Simulation summary

Formula  Space group  Case  Method  Result
LaPtZn₂  R3m  -  PBEsol  ρ0λ averaged over transport directions 12.39 10⁻¹⁶ Ω m²; in-plane ρ0 × λ (⊥ c) 10.13 10⁻¹⁶ Ω m²; c-axis resistivity–mean free path product 22.39 10⁻¹⁶ Ω m²; Poisson's ratio (Voigt–Reuss–Hill average) 0.360; polycrystalline longitudinal sound velocity 3.591 km/s; shear sound speed (polycrystalline) 1.678 km/s
H₄SnP₂F₂  C2/m  -  rVV10  electron effective mass 0.25 mₑ
CuAgB₂O₄  C2  -  HSE06+D3  highest zone-center phonon frequency of the computed cell 1304 cm⁻¹; mixing enthalpy with respect to C2/c AgBO₂ and C2/c CuBO₂ 16.03 meV atom⁻¹
Pb2AlTaO6  Fm-3m  -3% biaxial strain in the (001) plane  OFR2  computed lowest direct band-gap energy E_dir 2.488 eV